- Ir2RuZr3 (space group Cmmm): DFT (r2SCAN) σ_abs/V for a small spherical nanoparticle in water at λ = 400–700 nm 12 μm²/μm³, σ_abs/V for a small spherical nanoparticle in water at λ = 700–1350 nm 6.0 μm²/μm³